DFT results

| Crystal | Method | Remark | Result |
|---|---|---|---|
| Pb₂O₃ (101̄)/Mg₂Sn (110) | r2SCAN+rVV10 | - | work of interfacial separation 2.97 J m-2; shortest distance across the interface 1.89 Å; interfacial dipole 0.66 eV |
| NbFeTe₄ (2L) | r2SCAN+rVV10 | this method failed a lab check: work of separation | interlayer separation energy 0.369 J m-2 |
| crystalline W3Y on amorphous ZrO2 with 4.5 O/nm² between them | r2SCAN | a learned potential made the glass | vacuum work function of the electrode cleaved from the insulator 3.164 eV; unrelaxed W_sep 3.722 J m-2 |
| PtSb (101̄0)/AlN (112̄0) | r2SCAN+rVV10 | - | shortest distance across the interface 2.23 Å; interfacial dipole 0.29 eV |
| largely disordered BaMo on amorphous Al2O3 | r2SCAN with HSE06 band edges | a learned potential made the glass; doubtful | Φ_Bp 5.275 eV |
| VNi₃ (112) contact on SnWO₄ (110) | r2SCAN+rVV10 with HSE06 band edges | this method failed a lab check: a barrier's change between two metals on one substrate | Φ_Bn 0.30 eV; Φ_Bp 1.47 eV |
| Cu3Se2 on β-Ga2O3(001) | r2SCAN | - | interface energy per unit area 1.52 J m-2 |
| P-3m1 Ni2In3(10-10) on F-43m ZnSe(110) | r2SCAN+rVV10 | - | shortest distance across the interface 2.34 Å; interfacial dipole -0.49 eV |
| Fe (110) contact on LaCrO₃ (100) | r2SCAN+rVV10 with HSE06 band edges | this method failed a lab check: a barrier's change between two metals on one substrate | Φ_Bn 1.70 eV; Φ_Bp 2.71 eV |
| Si impurity in Ag | r2SCAN | - | stacking-fault energy slope -0.744 mJ/m² per at.%; stacking fault energy at zero solute concentration 18.212 mJ/m²; volume change per solute atom -2.761 Å³ |
| Zr₂InN (0001)/Te (101̄0) | r2SCAN+rVV10 | this method failed a lab check: work of separation | work of interfacial separation 3.44 J m-2 |
| CuAl₂ (110) contact on InGaZnO₄ (112̄0) | r2SCAN+rVV10 with HSE06 band edges | this method failed a lab check: a barrier's change between two metals on one substrate | Φ_Bn -0.14 eV; Φ_Bp 3.13 eV |